arsenic triselenide (No. 12) was studied in r2SCAN+rVV10, where its E_f equals -0.12 eV/atom. Experimentally, As2Se3 (phase not stated) has a formation enthalpy of -103 kJ/mol (single crystal, 298.15 K, uncertainty 21 kJ/mol, direct synthesis calorimetry). L12 Mn3Sb (No. 221) was studied in DFT-r2SCAN, where its E_f equals -0.08 eV/atom. Within DFT-r2SCAN, Sc2Ga3N5 (No. 10) is found to have an E_f of -1.06 eV/atom. Within DFT-r2SCAN, Ba5Zr2P3 (No. 74) is found to have an E_f of -0.79 eV/atom. Within DFT-r2SCAN, YGaO2 (No. 59) is found to have an E_f of -2.71 eV/atom. ZnMoN2 (P63/mmc) was studied in DFT-r2SCAN, where its E_f equals -0.42 eV/atom. Within DFT-r2SCAN, MnCoGa2 (R-3m) is found to have an E_f of -0.04 eV/atom. ZnPtS2 (P42/mmc) was studied in DFT-r2SCAN, where its E_f equals -0.67 eV/atom. TaIr (P4/mmm) was studied in r2SCAN+rVV10, where its E_f equals -0.65 eV/atom. Within DFT-r2SCAN, magnesium nitride (No. 166) is found to have an E_f of -0.65 eV/atom. In the lab, Mg3N2 (cubic, Ia-3) shows a formation enthalpy of -461 kJ/mol. Within r2SCAN+rVV10, BiGaZrO5 (No. 9) is found to have an E_f of -2.45 eV/atom. CuMnO2 (No. 15) was studied in r2SCAN+U, where its E_f equals -1.50 eV/atom. Within r2SCAN+U, Ra2MoO4 (No. 62) is found to have an E_f of -2.48 eV/atom. La3Ag3Al2 (No. 63) was studied in DFT-r2SCAN, where its E_f equals -0.35 eV/atom. Within DFT-r2SCAN, LiMnPt2 (P4/mmm) is found to have an E_f of -0.64 eV/atom. Within DFT-r2SCAN, Li2RuNbO6 (No. 7) is found to have an E_f of -2.12 eV/atom.